Calculations on C5 Ta2 Ti4 [C2/m] with r2SCAN meta-GGA yield a bulk modulus K of 231 GPa.